| Formula | Space group | System | Theory | Remark | Result |
|---|---|---|---|---|---|
| Hf4SbAsP2 | P-6m2, #187 | - | r2SCAN meta-GGA | - | volume 19.6 Å³/atom |
| PdRh4Ta5 | P4/mmm, #123 | (101) face, 8.4 Å thick | r2SCAN meta-GGA | - | surface energy 2.75 J/m2 |
| SnPt2Sc | P6_3/mmc, #194 | Ga_Sn, sublattice concentration 1/8 | HSE06 hybrid DFT | - | substitution energy -0.16 eV |
| OsCsF6 | R-3m, #166 | - | HSE06 hybrid DFT | - | largest spin moment on one atom 1.487 μB; median energy of the optical transitions 11.73 eV |
| AuCo2Hf2 | P4/mbm, #127 | (100) face, 3.5 Å thick | PET-OMat-S (machine-learned potential) | - | surface energy 1.78 J/m2 |
| NiK2Cs2O4 | Cm, #8 | - | optPBE-vdW | - | density of states within about 0.4 eV of the Fermi level 0.649 states/eV per atom; spin polarisation near the Fermi level -78.07 %; largest spin moment on one atom 0.835 μB |
| Ga2Nb3C | P4_132, #213 | W_Nb, sublattice concentration 1/12 | r2SCAN meta-GGA | - | substitution energy 1.24 eV |
| Mn4As6S3 | R3m, #160 | P_As (site 2 of 4), sublattice concentration 1/12 | rMS-RPBEl | doubtful: the average over energy may be far from the value at the Fermi level itself, and can even change the other way | density of states within about 0.4 eV of the Fermi level 0.179 states/eV per atom |
| Sn4CuTi | P4/mcc, #124 | Zr_Ti, sublattice concentration 1/4 | HSE06 hybrid DFT | - | density of states within about 0.4 eV of the Fermi level 0.509 states/eV per atom |
| In2Pt3 | P6_3/mmc, #194 | Re_Pt, sublattice concentration 1/24 | r²SCAN+rVV10 | - | substitution energy 2.91 eV |
| Ni2MoSi2 | P4/mbm, #127 | neutral Ni_Mo, cell size N_atoms = 30 | r2SCAN meta-GGA | - | mean outward shift of the defect site's first shell of neighbours 0.002 Å; largest shift of a host atom 0.138 Å |
| Sn2IrRhBa | I-4m2, #119 | (100) face, 6.7 Å thick | HSE06 hybrid DFT | doubtful: it includes the strain energy of another functional's geometry | surface energy 1.06 J/m2 |